According to HSE06 (relaxed in HSE06), interstitial H in amorphous Ga-Zn oxide (Ga:Zn = 5:1) (174-atom sample no. 5) (remark: a learned potential made the glass; the activation energy is too high, to judge by measurements) has a long-range migration enthalpy E$_m$ from the ground-state site, q = +1 of 1.15 eV.

At the optB88-vdW//rev-vdW-DF2 level, the elementary step PF$_3$* + * → PF$_2$* + F* on Ir(111) (remark: not checked against measurements) shows a reaction energy for separately adsorbed reactants and products of 0.64 eV.

At the r²SCAN-D4/SMD//B3LYP-D4 level, aq. H$_2$O$_2$ oxidation of Ga(OH)$_2$(H$_2$O)-PH$_2$ (Ga-P bond, GaP cluster model) (stepwise oxidation mechanism, 3 additional explicit waters, etchant concentration 1 mol/L) (remark: this method missed its lab check; the metal has fewer neighbors than in many solids, so may react far more easily than its film; the metal may hold too few waters; ωB97M-V's barriers on metals are below measured ones) shows a ΔG‡(25 °C, largest rise from reactants or any earlier minimum) of 66.4 kJ/mol and a log₁₀(k$_{TST}$/s⁻¹) per bond (25 °C, [etchant] = 1 M) of 1.2.

According to scalar-relativistic r²SCAN, an isolated Ga⁰–Zr⁰ atom pair (different orbitals for different spins, lowest state found) has a net number of unpaired electrons at 0.3 Å of 3, a net number of unpaired electrons at 0.35 Å of 1, a net number of unpaired electrons at 0.4 Å of 1, a net number of unpaired electrons at 0.45 Å of 1, a net number of unpaired electrons at 0.5 Å of 1 and a net number of unpaired electrons at 0.6 Å of 3.

According to HSE06 on r²SCAN geometries, Pt on Si's site at the 30° Shockley partial in Si [Fd-3m] (Burgers vector 1/6⟨112⟩, line along ⟨110⟩, glide plane (111), core structure: glide set, with its core atoms paired along the line, one defect per 15.4 Å of line) (remark: not checked against measurements) has a stable q (core site, E$_F$ − E$_V$ = E$_g$/2) of 0.00 e, a most stable charge state in the bulk with the Fermi level at mid-gap of 0.00 e, a Fermi level above the bulk VBM at which the defect at the core changes between charge states 0 and -1 of 0.72 eV, a Fermi level above the bulk VBM at which the defect at the core changes between charge states -1 and -2 of 1.01 eV, a charge transition level ε(+2/+1) in the bulk, relative to the VBM of 0.07 eV and a charge transition level ε(+1/0) in the bulk, relative to the VBM of 0.35 eV.

According to PBEsol ΔSCF on r²SCAN+rVV10 geometries, a C atom (bonded to 3 H and C) of intact adsorbed EtSH on clean GaAs(110) (adsorbate coverage of 0.74 per nm²) (remark: not checked against measurements) has a C 1s core-level shift vs. C bonded to 3 H and C in gaseous EtSH of -0.62 eV.

At the r²SCAN-D4//PBE0-D3(BJ) level, the gas-phase reaction GeH3(NEtMe) → GeH2 + HNEtMe (remark: not checked against measurements) shows an enthalpy change of the reaction at 298 K of 158.4 kJ/mol.

At the DFT-LDA level, tetragonal (P42/nmc) ZrO2 with Be on 3.12% of the cation sites and compensating vacancies on 1.56% of the O sites (clamped to the polar phase's (111) plane at +2% biaxial strain, in its own lowest orientation, one quasi-random Zr31BeO63 cell) (remark: the same calculation in r2SCAN+rVV10 missed its lab check; the tetragonal cell is distorted, and is tetragonal only on average) shows a mean static k value at fixed strain of 32.3, a static relative permittivity perpendicular to the film plane, strain held fixed, 4-fold axis inclined about 55° to the normal of 25.3, an ε$_{min}$^S (static, smallest principal value) of 20.9, a median principal value of the static relative permittivity tensor, constant strain of 30.3 and a highest principal component of the static clamped-strain permittivity of 45.8.

At the DD-PBE0 on HSE06 geometries level, the Al$_\text{Ga}$–F$_\text{i}$ pair in InGaZnO$_4$ (indium gallium zinc oxide) [P2/m] (Ga and Zn ordered in rows, charge +2, spin 3/2, about C1 symmetry, nucleus: In with 6 O at 2.13 to 2.27 Å, 3.31 Å from the atom with the most spin) (remark: the sign means little, as η is near 1) shows a NQCC of ¹¹⁵In of -148 MHz.

According to r2SCAN meta-GGA, the nearest metal to an H on metal at an O vacancy holding two H (charge 0) in amorphous In-Ga-Zn oxide (In:Ga:Zn = 3:1:2) (remark: such values missed their lab check, which had only other elements; a learned potential made the glass; some sites include a lasting rearrangement of the glass) has a site-averaged magnitude of C_Q for ¹¹⁵In (5 sites with In in that position) of 189 MHz, a lowest absolute value of C_Q(¹¹⁵In) across 5 sites occupied by indium of 103 MHz, a maximum magnitude of the ¹¹⁵In quadrupolar coupling constant C_Q over 5 In sites of 283 MHz and a spread (1 s.d.) in the absolute value of the nuclear quadrupole coupling constant C_Q of ¹¹⁵In among 5 sites where the atom is indium of 69 MHz.

According to r²SCAN-D4/SMD//B3LYP-D4, the aqueous reaction H3PO4 + Al(OH)2(OAlF2(H2O))(H2O) → P(O)(OH)2(OAlF2(H2O)) + Al(OH)3(H2O) (undissociated molecules at 1 mol/L in pure water, no explicit solvent) (remark: checked against only a few measurements) has a ΔG$_{rxn}$ at 25 °C of 7.0 kJ/mol.

At the rev-vdW-DF2 level, cyclic CCCHCHCH adsorbed on Al-terminated Al$_3$Ta(110) shows a net adsorbate charge (Bader partitioning of the electron density) of -2.44 e, an adsorbate-induced work function change, one adsorbate per 1.4 nm² of -0.14 eV and a highest unscaled harmonic adsorbate frequency ω$_{max}$ of 3108 1/cm.

At the PBEsol on rescaled r²SCAN geometries level, an extra H atom in amorphous Ti35Si22N43 (in one cell, at the highest saddle of the easiest endless path, with nearby atoms N 1.41, Ti 1.82, Ti 2.19 Å away, without zero-point energy) (remark: not checked against measurements; for H in metallic glasses such barriers are mostly above the measured ones; a learned potential made the glass) shows a permeation activation energy E$_P$ per atom with respect to H$_2$ gas of 0.77 eV and an activation barrier for diffusion of 1.38 eV.

At the r²SCAN-D4//ωB97X-D3(BJ) level, the gas-phase dissociative ionization e⁻ + Cr(acac) → Cr⁺ + acac + 2 e⁻ (acac: acetylacetonato) (remark: not checked against measurements) shows a thermochemical threshold E$_{th}$(0 K) of 10.72 eV.

At the HSE06-D3(BJ)//r²SCAN+rVV10 level, the reaction F* + RuO4 → RuO4F* (bound by one of its O in the place of that F) on a-HfO$_2$ surface covered with fluorine at 6.7 atoms/nm² (1.19 nm² supercell) (remark: not checked against measurements; one patch of a glass that a learned potential made; the slab has a lower form) shows a ΔE$_r$ for forming the adsorbed products from the non-interacting reactants of 0.48 eV.

According to RPBE, the asymmetric 48.2° grain boundary (5 -7 1)/(-1 -1 1) (Σ15) in fluorite AuAl2 (remark: not checked against measurements) has an E$_{GB}$ of 0.76 J/m².

At the r²SCAN+rVV10 on rescaled PBEsol geometries level, the crystal surface cut parallel to the (7 7 $\bar{2}$) plane of Mo [Im$\bar{3}$m] (non-reconstructed, misoriented from the (110) plane) (remark: not checked against measurements) shows an E$_{vac}$ − E$_F$ of 4.40 eV.

According to r²SCAN+rVV10, a parallel MoSe$_2$ bilayer at 50% of the in-plane displacement from AbA BcB to AbA CaC (stacking notation starts at the bottom, capitals mark anions) (remark: not checked against measurements) has a ΔE$_{tot}$ w.r.t. AbA BcB stacking of 15.13 meV per unit cell and a distance from the top atomic plane of the lower layer to the bottom atomic plane of the upper layer of 3.370 Å.

According to HSE06 hybrid DFT, a Ge dangling bond (backed by two Ge and one O) near the interface of GeO2 on Ge(001) (0.8 Å into the Ge from interface 1) (remark: one site in one model) has a net spin polarization N↑ − N↓ in charge state +1 of 0.00 μ_B, a nearest-neighbor distance of the Ge atom, to O, charge state +1 of 1.728 Å and an atomic charge of Ge in the intrinsic atomic orbital basis, charge state +1 of 0.78 e.

According to ωB97X-D3(BJ), gaseous TiMe3⁺ (singlet, cation of: trimethyltitanium) has a ZPE of 2.785 eV.

At the PBEsol with spin-orbit coupling level, 2D NbOI$_2$ (monolayer, NbOI$_2$ prototype) (at -2% strain along the metal-oxygen chain axis with the other axis held, relaxed from a polar start) (remark: not checked against measurements; it has no polar well) shows a valence band maximum at the Γ point with respect to the top-surface vacuum level of -5.067 eV and a conduction band edge at Γ with respect to the vacuum level above the slab of -4.533 eV.

At the RPBE//r²SCAN+rVV10 level, the reaction 1/2 S2(g) → S(surface) on initially bare RuAl(110), after adsorbing 8.0 S per nm² (1.00 nm² cell) (remark: r2SCAN+rVV10 missed its lab check; r2SCAN+rVV10's magnetism here may be an artefact) shows a mean ΔE$_{rxn}$ from zero up to this coverage of -2.18 eV and a coverage-averaged reaction energy, 4.0 nm⁻² → this coverage of -1.85 eV.

At the r²SCAN+rVV10//rev-vdW-DF2 level, the elementary step CH$_3$OH* + * → CH$_2$OH* + H* on Rh(211) (remark: the same calculation in rev-vdW-DF2 missed its lab check; the slab's lower magnetic state isn't used) shows a forward barrier E$_a$,fwd, referenced to the adsorbed reactant of 0.42 eV and an E$_{TS}$ relative to the gas-phase reactant of -0.57 eV.

According to rev-vdW-DF2, the reaction Ru(acac)(CO)* → Ru(CO)* + acac* on Ru/Si-terminated CsCl-type RuSi(110) (acac: acetylacetonate) has a d(Ru–O) at the transition state for the bond being cleaved of 2.69 Å, an abs(ν$_{imag}$) at the TS, rigid slab of 16 1/cm, a transition-state net Bader charge of the adsorbate of -1.41 e and an E$_{ZPE}$(TS) − E$_{ZPE}$(IS) of -0.03 eV.

At the HSE06 hybrid DFT level, an adatom of Si on free-standing monolayer h-BN (remark: not checked against measurements) shows a formation energy when neutral (from diamond-structure Si) of 4.08 eV.

According to ωB97M(2)//PBE0-D3(BJ), the gas-phase reaction Si(OiPr)4 → SiH(OiPr)3 + Me2CO (remark: not checked against measurements) has an enthalpy change of the reaction at 298 K of 174.2 kJ/mol.

At the transition-state theory on r²SCAN+rVV10 level, the reaction Si-O + HF → Si-F + H-O of one molecule with one Si-O bond in amorphous phase of Si$_2$N$_2$O (single site chosen for a low-energy transition state: bond length 1.63 Å, Si under attack with 3 O and 1 N neighbors, departing O with 2 Si neighbors and a bond angle of 120°) (remark: not checked against measurements; a learned potential made the glass; the attacked bond doesn't fully break; no tunnelling or back reaction) shows a base-10 logarithm of the ZPE-inclusive rate prefactor in s⁻¹ at 25 °C of 13.6, a base-10 logarithm of the unimolecular rate constant in s⁻¹ for reaction of the pre-reactive complex at 400 °C of 8.2, a log10(r/s⁻¹) for the per-bond rate r at 400 °C and an equilibrium gas pressure of 1 bar of 5.6, a base-10 logarithm of the ZPE-inclusive rate prefactor in s⁻¹ at 400 °C of 12.9, a base-10 logarithm of the unimolecular rate constant in s⁻¹ for reaction of the pre-reactive complex at 900 °C of 9.9 and a log10(r/s⁻¹) for the per-bond rate r at 900 °C and an equilibrium gas pressure of 1 bar of 5.7.

According to optB88-vdW//rev-vdW-DF2, an adlayer of atomic H on Si/Ti-terminated Ti5Si3(0001) (1.44 nm² cell) (remark: not checked against measurements; its magnetic state may differ from rev-vdW-DF2's) has an average formation energy per adsorbed species at 14.6 per square nanometre, relative to H$_2$ in the gas phase of -0.45 eV and an average formation energy per adsorbed species at 23.6 per square nanometre, relative to H$_2$ in the gas phase of -0.21 eV.

According to LDA on rescaled PBEsol geometries, the (30-34) surface of Ru [P63/mmc] (unreconstructed, terrace ending in a close pair of planes, vicinal to (10-11), second lowest-energy edge termination in PBEsol, whose least coordinated atom is Ru with 7 neighbours) (remark: not checked against measurements) has a surface energy γ of 3.68 J/m².

At the transition-state theory on r²SCAN+rVV10 level, the reaction [C4H9S]* + WCl5 → Cl* + [C4H9S]WCl4 at a full inhibitor layer of butanethiol (bound by BuSH → C4H9S* + ½ H2; 5.6 per nm²), less one molecule per cell, on clean TiN(100) (at a gas pressure of 10 Pa, in a 1.78 nm² simulation cell) (remark: not checked against measurements; from a constrained structure, not a true saddle; in the adsorbed product the ligand only bridges to the surface; other bonds change too; the reference layer relaxed to a lower form; the top may be a constrained point on the way into the layer; with estimated vibrations) shows a lg(k$_{rev}$/s⁻¹), T = 400 °C of 5.0.

According to RPBE-D3//r²SCAN+rVV10, Pt(MeCp)Me3 adsorbed on bare Si0.5Ge0.5(100), with buckled dimers (p(2×2)) (coverage 0.82 per nm², reacted: split into PtC8H13 (on Ge and Si) and CH3 (on Si), 4 Pt-C bonds opened) (remark: the same calculation in r2SCAN+rVV10 missed its lab check; one random arrangement of the alloy; other products may be lower) has an energy change on reactive adsorption of the gas-phase molecule (negative if exothermic) of -2.54 eV.

At the scalar-relativistic r²SCAN level, an isolated Mn⁰–Tc⁰ atom pair (different orbitals for different spins, lowest state found) shows a mean-square total spin ⟨S²⟩ at a distance of 0.25 Å of 0.00, a mean-square total spin ⟨S²⟩ at a distance of 0.3 Å of 0.00, a mean-square total spin ⟨S²⟩ at a distance of 0.35 Å of 0.00, a mean-square total spin ⟨S²⟩ at a distance of 0.4 Å of 0.00, a mean-square total spin ⟨S²⟩ at a distance of 0.45 Å of 0.00 and a mean-square total spin ⟨S²⟩ at a distance of 0.5 Å of 2.01.